Simulation summary

an O vacancy near the interface of amorphous HfO2 on amorphous In3GaZn2O8 (3.4 Å into the amorphous HfO2 from interface 1, at a site bonded to 3 Hf) was studied in DFT-HSE06 (remark: one site in one model; shallow levels aren't counted; the defect moves or rebonds away from this site; a lower structure may be missing), where its thermodynamically stable charge state for all Fermi levels in the gap of amorphous In<sub>3</sub>GaZn<sub>2</sub>O<sub>8</sub> equals 2 e.

Within DFT-r2SCAN, Si (Fd-3m) (in shear on (001) along [110], other stresses relaxed) is found to have a smallest silicon–silicon separation at maximum stress between atoms that were neighbours at zero strain of 2.27 Å and a maximum Si-Si distance at maximum stress among pairs that are neighbors at zero strain of 2.51 Å.

the reaction Al(CH<sub>3</sub>)<sub>3</sub>Cl* + Ir(CO)<sub>3</sub>* → Ir(CH<sub>3</sub>)(CO)<sub>3</sub>* + Al(CH<sub>3</sub>)<sub>2</sub>Cl* on the Al/Ir-terminated IrAl(110) surface was studied in rev-vdW-DF2 (remark: this method missed its lab check; only an estimate, as no saddle converged), where its E<sub>a</sub> relative to separately adsorbed reactants equals 1.01 eV.

The reaction ZnEt2 → ZnEt* + Et* (dissociative adsorption) on adsorbate-free Ru(0001) (cell cross-section 1.01 nm² parallel to the surface) was studied in r2SCAN+rVV10 (remark: not checked against measurements), where its energy of reaction, from isolated reactants to product equals -2.62 eV and its reaction energy at the most stable site found, from separated reactants to product equals -2.73 eV.

[CrF<sub>3</sub>(H<sub>2</sub>O)<sub>3</sub>]⁰(aq) (six-coordinate octahedral, total spin 3/2) was studied in ωB97M-V/SMD//B3LYP-D4 with 12 explicit outer waters, where its combined IAO charge of all outer-sphere H2O molecules equals 0.24 e.

Within DFT-PBEsol, wurtzite GaN with La on 8.33% of the cation sites ((0001) film at -3% biaxial strain, one quasi-random Ga44La4N48 cell) (remark: the same calculation in r2SCAN+rVV10 missed its lab check) is found to have an ε<sub>∞</sub> perpendicular to c of 6.17 and an ε∞ (E ∥ c) of 6.58.

An O atom (bonded to 2 Ga and 1 Zn; 2.95 Å from the defect) at interstitial H (charge -1; as H on metal; nearest metals Ga at 1.6 Å, Zn at 2.0 Å, Ga at 2.6 Å, Zn at 3.1 Å and In at 3.2 Å) in reduced-density amorphous InGaZnO<sub>4</sub> (ρ = 5.53 g cm⁻³) was studied in DFT-r2SCAN (remark: such values missed their lab check; a learned potential made the glass; usually not the lowest form at this charge; the sign means little, as η is near 1), where its C_Q (e²qQ/h) of ¹⁷O equals 4.33 MHz and its EFG asymmetry parameter η equals 0.95.

Within HSE06 on r2SCAN+rVV10 geometries, monoclinic (P21/c) HfO<sub>2</sub> where Al and Ti occupy 6.25% and 3.12% of the cation sites and compensating vacancies occupy 1.56% of the O sites (zero stress, one Hf<sub>29</sub>Al<sub>2</sub>TiO<sub>63</sub> special quasirandom structure (SQS)) (remark: not checked against measurements) is found to have a calculated energy band gap (counting any defect levels) of 4.92 eV.

Within r2SCAN+rVV10, a 4-atom copper nucleus on the clean GaAs(110) surface (lowest-lying isomer found, unreacted with the support) (remark: this method missed its lab check; an atom lies within the surface; rests on an intact structure that is metastable against reacting with the surface) is found to have an energy gain per atom on clustering of isolated adatoms (positive if clustering is favorable) of 0.68 eV, a single-atom removal energy, referenced to an isolated adatom on the surface of 1.22 eV, an energy per atom relative to the bulk metal of 0.98 eV, a mean adsorption energy per atom relative to free atoms (positive = exothermic) of 3.15 eV and an energy to split into supported clusters of 2 and 2 atoms of 0.46 eV.

Interstitial Cl in Ni<sub>3</sub>Al (Pm-3m) (minimum-energy position, for HCl decomposing to dissolved Cl and free H<sub>2</sub>) was studied in r2SCAN+rVV10 on rescaled r2SCAN geometries (remark: not checked against measurements; run without spin, though r2SCAN would give the crystal moments; the small cell strains the interstitial, raising its energy), where its E<sub>sol</sub> (no ZPE) equals 4.97 eV and its solution energy including r2SCAN zero-point energy equals 5.00 eV.

The reaction Ru(acac)2(CO)2 → Ru(acac)(CO)2* + acac* (Ru(acac)2(CO)2 = bis(acetylacetonato)dicarbonylruthenium) on clean tungsten (110) surface (cell footprint 1.48 nm²) was studied in RPBE//r2SCAN+rVV10 (remark: r2SCAN+rVV10 missed its lab check on barriers; crowded by its periodic images; the adsorbed molecule has a nearly broken bond; the saddle covers only part of the step), where its activation barrier relative to the adsorbed state equals 0.04 eV.

Within ωB97M-V/SMD//B3LYP-D4 with no outer waters, [Ru(NCS)(H<sub>2</sub>O)<sub>5</sub>]²⁺ in aqueous solution (octahedral, doublet, ligand bound by 1 N; ligand, in any protonation state: thiocyanate) is found to have an IAO charge on Ru of 1.39 e, an IAO fragment charge of the NCS ligand of -0.56 e, an IAO group charge averaged over the water ligands of 0.23 e, a charge of the most positive hydrogen atom in the intrinsic atomic orbital basis of 0.455 e and a spin population ρ<sub>s</sub>(Ru) of 0.85.